[r2SCAN+rVV10] Si3N4 (amorphous), reaction Si-N + H2 → Si-H + H-N of one molecule with one Si-N bond, at one 1.66 Å bond picked for a low transition state and for a low product, with the attacked Si bonded to 4 N, and the leaving N to 2 Si at an angle of 113° to the bond, in the product (remark: a learned potential made the glass; the attacked bond doesn't fully break): Si···N separation of the attacked centre and the leaving atom = 1.90 Å, Si–H distance (attacked atom to the molecule's attacking atom) = 1.51 Å, d(H_attacking–H_transferred) = 3.82 Å, r(leaving N···transferred H) = 1.01 Å
[DD-PBE0 on HSE06 geometries] alpha-alumina [R-3c, no. 167], complex formed by Ge on the Al site and a missing Al atom (GeAl–VAl), charge +1, spin 3/2, about C3 symmetry, nucleus: Al with 6 O at 1.85 to 1.97 Å, 4.0 Å from the atom with the most spin, mean of 3 alike (remark: a state with opposed spins is lower; the ground state is unsure): ²⁷Al C_Q = 3.03 MHz, atomic spin population (Voronoi partitioning) = 0.005 electrons